Computed values

SrGaH5 (F-43m), on the lattice of BaGaH5
functional: HSE06
remark: doubtful: two programs disagree under PBEsol
lowest ω_opt(Γ) (< 0 if imaginary): -50.86 cm⁻¹

Ag2CdGeSe2Te2 (C2)
functional: evGW0@r²SCAN
calculated minimum vertical band gap: 0.598 eV